Computed values

compound & symmetry & system & theory & remark & result \\
\hline
Ti-W-Al compound Ti$_{2}$WAl$_{2}$ & #12 & at 5 GPa & vdW-DF & - & electronic density of states near the Fermi level (within about 0.2 eV) 0.692 states/eV per atom \\
FeCoPI & - & freestanding sheet, +1% biaxial strain in its plane & LDA & - & electronic density of states near the Fermi level (within about 0.2 eV) 0.549 states/eV per atom \\
Ni-Pd-Al compound Ni$_{5}$PdAl$_{2}$ & #139 & - & SCAN+rVV10 & - & electronic density of states near the Fermi level (within about 0.2 eV) 0.549 states/eV per atom; spin polarisation of the electronic states near the Fermi level -62.03 %; max. atomic spin moment m$_{s}$ 0.388 μB \\
NiPd4In & Cmmm & at 6 GPa & r²SCAN+rVV10 & - & electronic density of states near the Fermi level (within about 0.2 eV) 0.658 states/eV per atom; spin polarisation of the electronic states near the Fermi level -46.69 %; max. atomic spin moment m$_{s}$ 0.818 μB \\
Pb$_{6}$Si$_{3}$C & #119 & - & BLYP & doubtful & electronic density of states near the Fermi level (within about 0.2 eV) 0.428 states/eV per atom \\
Ca-Pt-Ga-Sn compound Ca$_{2}$Pt$_{2}$GaSn$_{3}$ & #8 & at 1.5 GPa & optB88-vdW & - & electronic density of states near the Fermi level (within about 0.2 eV) 0.337 states/eV per atom \\
Sr2RuAuZn6 & C2/m & - & PBEsol & - & electronic density of states near the Fermi level (within about 0.2 eV) 0.439 states/eV per atom \\
NbGe2O6 & P-31m & - & PBEsol & doubtful: a missing or small moment may come from starting with too little spin, or none & electronic density of states near the Fermi level (within about 0.2 eV) 0.331 states/eV per atom; Voigt–Reuss–Hill shear modulus 121.4 GPa; E$_{Hill}$ 310.5 GPa; elastic stiffness constant C$_{11}$ 399.8 GPa; elastic stiffness constant C$_{12}$ 172.7 GPa; elastic stiffness constant C$_{13}$ 162.6 GPa \\
Mo-Ag-Ni-Al compound Mo$_{2}$Ag$_{2}$NiAl$_{3}$ & #99 & - & LDA & - & electronic density of states near the Fermi level (within about 0.2 eV) 0.908 states/eV per atom; spin polarisation of the electronic states near the Fermi level -4.91 %; max. atomic spin moment m$_{s}$ 0.255 μB \\
Ce4Pt3Au & Pmm2 & on the lattice of La4Pt3Au & HSE06 & - & electronic density of states near the Fermi level (within about 0.2 eV) 0.622 states/eV per atom; spin polarisation of the electronic states near the Fermi level 2.89 %; max. atomic spin moment m$_{s}$ 1.023 μB \\
hafnium silicide (HfSi$_{2}$) & #180 & - & r²SCAN+SOC & - & electronic density of states near the Fermi level (within about 0.2 eV) 0.318 states/eV per atom \\
hafnium zirconium platinum antimonide (Hf$_{3}$Zr$_{3}$PtSb$_{2}$) & #189 & - & MS-B86bl & - & electronic density of states near the Fermi level (within about 0.2 eV) 0.594 states/eV per atom \\